DFT results

- amorphous HfO2 with 6.7 OH per nm², surface Hf atom (bonded to 5 O; 3.1 Å below the adsorbate-free surface's top heavy atom) beside reacted SiH2 (turned into H3OSi (with OH from the slab, on O)), coverage 0.84 per nm²: PBEsol ΔSCF on r2SCAN+rVV10 geometries (remark: its lab check passed, but had no case like this; one small patch, and a learned potential made the glass; its calibration, in a metal, may not carry over; other products may be lower; less sure, as electrons probably drifted into a level that the hole pulls down; less sure for a transition metal in a compound) binding energy E_b of the hafnium 4f7/2 level with respect to the vacuum level of the surface without adsorbates (calibrated to one measured line) 20.05 eV
- bare anatase TiO2(101), Hf atom (bonded to 4 I, and to 2 O of the surface) of intact adsorbed HfI4, coverage 0.86 per nm²: PBEsol ΔSCF on r2SCAN+rVV10 geometries (remark: its lab check passed, but had no case like this; its calibration, in a metal, may not carry over; less sure for a transition metal in a compound) binding energy E_b of the hafnium 4f7/2 level with respect to the vacuum level of the surface without adsorbates (calibrated to one measured line) 21.68 eV
- AlN(10-10) slab with each top Al terminated by a single OH and each top N by a single H, Hf atom (in C8H25HfN4; bonded to 4 N, and to 2 O of the surface) of reacted Hf(NMe2)4 (split into C6H18HfN3 (on O) and C2H7N (with H from the slab, with no bond to the surface)), areal coverage of 1.08 per square nanometer: HSE06 ΔSCF on r2SCAN+rVV10 geometries (remark: its lab check passed, but had no case like this; the surface is metastable, as it has a lower form; its calibration, in a metal, may not carry over; other products may be lower; less sure for a transition metal in a compound) binding energy E_b of the hafnium 4f7/2 level with respect to the vacuum level of the surface without adsorbates (calibrated to one measured line) 19.63 eV
- clean In0.5Ga0.5As(110), Hf atom (bonded to 4 Cl, and to As of the surface) of intact adsorbed HfCl4, areal coverage of 0.69 per square nanometer: PBEsol ΔSCF on r2SCAN+rVV10 geometries (remark: its lab check passed, but had no case like this; the alloy is an ordered stand-in; its calibration, in a metal, may not carry over; less sure, as electrons probably drifted into a level that the hole pulls down; less sure for a transition metal in a compound) binding energy E_b of the hafnium 4f7/2 level with respect to the vacuum level of the surface without adsorbates (calibrated to one measured line) 21.45 eV
- ZrO2(-111) (monoclinic, hydroxylated, bridging OH at 4.5 nm⁻²), Hf atom (in C10H10ClHf; bonded to Cl and 10 C, and to O of the surface) of reacted HfCp2Cl2 (split into C10H10ClHf (on O) and Cl (on Zr)), areal coverage of 0.75 per square nanometer: PBEsol ΔSCF on r2SCAN+rVV10 geometries (remark: its lab check passed, but had no case like this; its calibration, in a metal, may not carry over; other products may be lower; less sure for a transition metal in a compound) binding energy E_b of the hafnium 4f7/2 level with respect to the vacuum level of the surface without adsorbates (calibrated to one measured line) 21.28 eV
- pristine β-Ga2O3(010), Hf atom (bonded to 4 Cl, and to 2 O of the surface) of intact adsorbed HfCl4, areal coverage of 0.73 per square nanometer: PBEsol ΔSCF on r2SCAN+rVV10 geometries (remark: its lab check passed, but had no case like this; the surface is metastable, as it has a lower form; its calibration, in a metal, may not carry over; at best metastable, as a reacted form is lower; a bond of the surface opens; less sure for a transition metal in a compound) binding energy E_b of the hafnium 4f7/2 level with respect to the vacuum level of the surface without adsorbates (calibrated to one measured line) 22.64 eV
- α-Al2O3(1-102) after fluorination, carrying 8.2 terminal and 8.2 bridging F atoms per nm², Hf atom (in Cl3Hf; bonded to 3 Cl, and to 2 F of the surface) of reacted HfCl4 (split into Cl3Hf (on F) and Cl (on Al)), areal coverage of 0.82 per square nanometer: r2SCAN ΔSCF on r2SCAN+rVV10 geometries (remark: its lab check passed, but had no case like this; the surface is metastable, as it has a lower form; its calibration, in a metal, may not carry over; other products may be lower; less sure for a transition metal in a compound) binding energy E_b of the hafnium 4f7/2 level with respect to the vacuum level of the surface without adsorbates (calibrated to one measured line) 26.29 eV